First-principles data

* decomposition of surface-bound H2 to 2 surface-bound hydrogen atoms on Mo(321) already carrying 7.2 Br per nm², 1.11 nm² cell: harmonic transition-state theory on RPBE//rev-vdW-DF2 log10 of the forward rate constant in s⁻¹ (200 °C) 12.5, log10 of the forward rate constant in s⁻¹ (300 °C) 12.6, log10 of the forward rate constant in s⁻¹ (400 °C) 12.6, log10 of the backward rate constant in s⁻¹ (300 °C, per site at unit coverages) 2.0, log10 of the reaction probability per collision from the gas (300 °C, if the layer doesn't block it) -3.0
* *Rh(CO) → *Rh + *CO on Rh(100): harmonic transition-state theory on r2SCAN+rVV10//rev-vdW-DF2 (remark: the same calculation in rev-vdW-DF2 missed its lab check on barriers) log10 of the forward rate constant in s⁻¹ (200 °C) 10.4, log10 of the forward rate constant in s⁻¹ (300 °C) 10.9, log10 of the forward rate constant in s⁻¹ (400 °C) 11.2, log10 of the backward rate constant in s⁻¹ (300 °C, per site at unit coverages) 9.8